First-principles data

According to HSE06 on r2SCAN geometries, a Ga atom (neighbours O at 1.80, 1.83, 1.85 and 1.90 Å; nearest metal Ga at 2.78 Å; 4.29 Å from the defect) at an O vacancy (charge +1; the missing O was bonded to 2 Ga; nearest metals Ga at 1.9 Å, Ga at 2.9 Å, Ga at 3.1 Å, Ga at 3.4 Å and Ga at 3.5 Å) in Ga2O3 in the amorphous phase (remark: not checked against measurements; a learned potential made the glass; this method's Ga and In couplings were 30 to 70% too small in two measured radicals; the isotropic part lacks core polarization; this form is never the stable one in HSE06) has a Fermi contact term of the ⁶⁹Ga nucleus of 25.5 MHz, a gallium-69 principal hyperfine value of least magnitude of 23.9 MHz, an intermediate-magnitude principal value of the ⁶⁹Ga hyperfine tensor of 24.6 MHz and a ⁶⁹Ga hyperfine tensor eigenvalue of greatest magnitude of 28.1 MHz.

At the HSE06 on r2SCAN geometries level, a Ga atom (neighbours O at 1.82, 1.86 and 1.86 Å; H at 1.58 Å; nearest metal Zn at 3.13 Å; 1.58 Å from the defect) at an O vacancy holding one H (charge 0; as H on metal; the missing O was bonded to 1 In and 2 Ga; nearest metals Ga at 1.7 Å, In at 2.3 Å, Ga at 2.5 Å, Ga at 3.5 Å and Zn at 3.6 Å) in amorphous InGaZnO4 of low density (5.53 g/cm³) (remark: not checked against measurements; a learned potential made the glass; it may ionize in a larger cell; this method's Ga and In couplings were 30 to 70% too small in two measured radicals; the isotropic part lacks core polarization; this form is never the stable one in HSE06) shows a Fermi contact term of the ⁶⁹Ga nucleus of 112 MHz, a gallium-69 principal hyperfine value of least magnitude of 105 MHz, an intermediate-magnitude principal value of the ⁶⁹Ga hyperfine tensor of 106 MHz and a ⁶⁹Ga hyperfine tensor eigenvalue of greatest magnitude of 126 MHz.